Computed values

Within r²SCAN, an unsupported 0.52-nm-thick nanosheet with (0001) faces, made of Pd<sub>2</sub>Al<sub>3</sub> (P-3m1, #164) (5-atomic-layer slab, both surfaces Al-terminated, unrelaxed spacing of 1.02 Å to the subsurface Pd layer, T = 300 K, transport along [1-100]) (remark: not checked against measurements) is found to have a ballistic conductance per unit width at E − E<sub>F</sub> = -0.2 eV of 5.51 G₀/nm, a ballistic conductance per unit width at E − E<sub>F</sub> = -0.1 eV of 5.22 G₀/nm, a ballistic conductance per unit width at E − E<sub>F</sub> = +0.1 eV of 4.03 G₀/nm and a ballistic conductance per unit width at E − E<sub>F</sub> = +0.2 eV of 3.47 G₀/nm.

Within PBEsol on rescaled r2SCAN geometries, a free-standing 2 nm thick (0001) film of Cu2Al3 (P-3m1) (20 atomic layers, both faces Al-terminated and cut 0.95 Å above the next Cu layer, 300 K, current along [11-20]) (remark: not checked against measurements; run without spin, though it may be magnetic) is found to have a ballistic conductance per unit width at E − E<sub>F</sub> = -0.2 eV of 15.6 G₀/nm, a ballistic conductance per unit width at E − E<sub>F</sub> = -0.1 eV of 15.6 G₀/nm, a ballistic conductance per unit width at E − E<sub>F</sub> = +0.1 eV of 15.9 G₀/nm and a ballistic conductance per unit width at E − E<sub>F</sub> = +0.2 eV of 15.1 G₀/nm.

An unsupported 1.07-nm-thick nanosheet with (001) faces, made of titanium disilicide (TiSi<sub>2</sub>) (Cmcm, #63) (6-atomic-layer film with current flowing along [100] at 300 K) was studied in r²SCAN (remark: not checked against measurements), where its width-normalised Sharvin conductance G<sub>Sh</sub>/W equals 5.42 G₀/nm, its ballistic conductance per unit cross-sectional area equals 0.392 ×10¹⁵ S/m², its Sharvin conductance per unit area relative to the bulk value equals 1.08 and its bulk-normalized conductivity (CRTA, same τ as bulk) equals 1.03.

Within r²SCAN, an unsupported 1.12-nm-thick nanosheet with (101) faces, made of copper dialuminide (CuAl<sub>2</sub>) (I4/mcm, #140) (18-atomic-layer slab, both surfaces Al-terminated, unrelaxed spacing of 0.34 Å to the subsurface Cu layer, ordered F adlayer (4.3 atoms/nm²) on the top surface, T = 300 K, transport along [010]) (remark: not checked against measurements) is found to have a ballistic conductance per unit width at E − E<sub>F</sub> = -0.2 eV of 9.05 G₀/nm, a ballistic conductance per unit width at E − E<sub>F</sub> = -0.1 eV of 7.70 G₀/nm, a ballistic conductance per unit width at E − E<sub>F</sub> = +0.1 eV of 7.51 G₀/nm and a ballistic conductance per unit width at E − E<sub>F</sub> = +0.2 eV of 7.31 G₀/nm.

Within PBEsol + non-self-consistent spin-orbit coupling on rescaled r2SCAN geometries, an unsupported 0.64-nm-thick nanosheet with (110) faces, made of purple plague (AuAl<sub>2</sub>) (Fm-3m, #225) (3-atomic-layer film with current flowing along [001] at 300 K) (remark: not checked against measurements) is found to have a width-normalised Sharvin conductance G<sub>Sh</sub>/W of 6.10 G₀/nm, a ballistic conductance per unit cross-sectional area of 0.743 ×10¹⁵ S/m², a Sharvin conductance per unit area relative to the bulk value of 1.12 and a bulk-normalized conductivity (CRTA, same τ as bulk) of 0.815.